Simulation summary

clean (101) face of TiO2 in the anatase structure, surface Ti atom (bonded to 5 O and H, and to C of the adsorbate; 0.7 Å below the adsorbate-free surface's top heavy atom) beside intact adsorbed AlEt3, θ = 0.86 nm⁻²; PBEsol ΔSCF on r²SCAN+rVV10 geometries (remark: its lab check passed, but had no case like this; at best metastable, as a reacted form is lower; less sure, as electrons probably drifted into a level that the hole pulls down; less sure for a transition metal in a compound); Ti 2p3/2 core-level shift with respect to the substrate line -0.26 eV